Calculations on bis(ethylcyclopentadienyl)ruthenium adsorbed on a full inhibitor layer of (dimethylamino)trimethylsilane (bound by SiMe3(NMe2) + H* → SiC3H9* + C2H7N; 2.5 per nm²) on α-cristobalite SiO$_2$(101) surface with a single-silanol density of 4.9 nm⁻² (1.63 nm² supercell) with optB88-vdW//r2SCAN+rVV10 (remark: not checked against measurements) yield an adsorption energy of the intact molecule, negative when bound of -0.83 eV.